TM gives VCu (P4/mmm) (on the lattice of VPt) a mean density of states in a window of roughly ±0.2 eV centred on E_F of 1.357 states/eV per atom and an avg. Fermi velocity v_F of 3.083 10⁵ m/s. DFT (PBEsol) predicts that GaAl2P2As (P3m1) (+2% uniaxial strain along [11-20]) has a lowest q = 0 optical phonon frequency ν_opt (minus sign if imaginary) of 66.58 1/cm, a direction-averaged lattice contribution to the thermal conductivity at room temperature of 36.10 W/(m·K), a 300 K lattice thermal conductivity (LTC) transverse to the c axis of 40.45 W/(m·K), a lattice thermal conductivity parallel to c (300 K) of 27.39 W/(m·K) and an isotropic average of the lattice thermal conductivity tensor at room temperature in the absence of isotopic disorder of 36.56 W/(m·K). r2SCANh predicts that B₃N₂P (Imm2) has a calculated bandgap energy of 1.44 eV. r2SCAN meta-GGA gives HfTiSi₄C₆ (Cm) a formation energy of -0.22 eV per atom. WC gives Ga2SeSTe (Cc) (remark: doubtful) an electron effective mass m* of 0.39 m₀. r2SCAN meta-GGA predicts that cubic double perovskite Sr₂AlNbO₆ (uniaxially strained by +4.5% along [111]) has an atomic volume of 12.1 Å³ per atom. r2SCAN meta-GGA gives chalcopyrite CuBSe2 (I-42d) (remark: without LO-TO splitting) an ω_max(Γ) of 579 1/cm. HSE06 hybrid DFT predicts that Ag₂GeSe₂Te (Imm2) (remark: doubtful) has a calculated smallest valence-to-conduction band gap at the same k-point of 0.378 eV.